Calculated properties

1. MnTi2Ge2 (#127): r²SCAN imaginary part of the interband dielectric function at 0.5 eV 42, imaginary part of the interband dielectric function at 0.75 eV 32, imaginary part of the interband dielectric function at 1 eV 32, imaginary part of the interband dielectric function at 1.25 eV 31, imaginary part of the interband dielectric function at 1.5 eV 24, imaginary part of the interband dielectric function at 2 eV 18
2. AlRuSc (#62): r²SCAN imaginary part of the interband dielectric function at 0.5 eV 54, imaginary part of the interband dielectric function at 0.75 eV 39, imaginary part of the interband dielectric function at 1 eV 40, imaginary part of the interband dielectric function at 1.25 eV 32, imaginary part of the interband dielectric function at 1.5 eV 29, imaginary part of the interband dielectric function at 2 eV 22
3. Ba3Pd2Ga3 (Cmcm): r²SCAN imaginary part of the interband dielectric function at 0.5 eV 65, imaginary part of the interband dielectric function at 0.75 eV 48, imaginary part of the interband dielectric function at 1 eV 30, imaginary part of the interband dielectric function at 1.25 eV 22, imaginary part of the interband dielectric function at 1.5 eV 17, imaginary part of the interband dielectric function at 2 eV 10
4. Al3AuHf4 (#25): r²SCAN imaginary part of the interband dielectric function at 0.5 eV 53, imaginary part of the interband dielectric function at 0.75 eV 37, imaginary part of the interband dielectric function at 1 eV 21, imaginary part of the interband dielectric function at 1.25 eV 17, imaginary part of the interband dielectric function at 1.5 eV 17, imaginary part of the interband dielectric function at 2 eV 16
5. SnCuLa (#216): r²SCAN imaginary part of the interband dielectric function at 3 eV 12, imaginary part of the interband dielectric function at 5 eV 8.7
6. Pd8Au2Al (C2/m): r²SCAN imaginary part of the interband dielectric function at 0.5 eV 92, imaginary part of the interband dielectric function at 0.75 eV 70, imaginary part of the interband dielectric function at 1 eV 49, imaginary part of the interband dielectric function at 1.25 eV 37, imaginary part of the interband dielectric function at 1.5 eV 28, imaginary part of the interband dielectric function at 2 eV 18
7. AlPd2Y6 (#71): r²SCAN imaginary part of the interband dielectric function at 3 eV 8.9, imaginary part of the interband dielectric function at 5 eV 6.3
8. Ir4MgSr2Sb3 (#115): r²SCAN imaginary part of the interband dielectric function at 0.5 eV 45, imaginary part of the interband dielectric function at 0.75 eV 35, imaginary part of the interband dielectric function at 1 eV 33, imaginary part of the interband dielectric function at 1.25 eV 22, imaginary part of the interband dielectric function at 1.5 eV 16, imaginary part of the interband dielectric function at 2 eV 16
9. SnRh2P (#59): r²SCAN imaginary part of the interband dielectric function at 3 eV 11, imaginary part of the interband dielectric function at 5 eV 13
10. Al4Pd2Sc (#62): r²SCAN imaginary part of the interband dielectric function at 0.5 eV 70, imaginary part of the interband dielectric function at 0.75 eV 44, imaginary part of the interband dielectric function at 1 eV 36, imaginary part of the interband dielectric function at 1.25 eV 27, imaginary part of the interband dielectric function at 1.5 eV 20, imaginary part of the interband dielectric function at 2 eV 16
11. In6Pd2Rh (#164): r²SCAN imaginary part of the interband dielectric function at 0.5 eV 41, imaginary part of the interband dielectric function at 0.75 eV 26, imaginary part of the interband dielectric function at 1 eV 22, imaginary part of the interband dielectric function at 1.25 eV 11, imaginary part of the interband dielectric function at 1.5 eV 7.8, imaginary part of the interband dielectric function at 2 eV 8.3
12. BaPd2Sn2 (P21/m): r²SCAN imaginary part of the interband dielectric function at 0.5 eV 55, imaginary part of the interband dielectric function at 0.75 eV 48, imaginary part of the interband dielectric function at 1 eV 36, imaginary part of the interband dielectric function at 1.25 eV 31, imaginary part of the interband dielectric function at 1.5 eV 22, imaginary part of the interband dielectric function at 2 eV 11